Calculated properties

HSE run on Hf on Si's site near the interface of monoclinic HfO2(001) on amorphous SiO2, at a depth of 1.6 Å in amorphous SiO2 from interface 2, 4-fold coordinated by O (remark: one site in one model; one charge is only metastable; includes a wider rearrangement of the stack; its depth differs with its charge; this method missed its lab check) finished: (+1/0) charge transition level above the VBM of monoclinic HfO2 = -0.31 eV, (+1/0) charge-state transition energy measured downward from the bottom of the monoclinic HfO2 conduction band = 5.99 eV, (+1/0) charge transition level above the VBM of amorphous SiO2 = 0.30 eV, trap level (+1/0) below E_C of a-SiO2 = 7.17 eV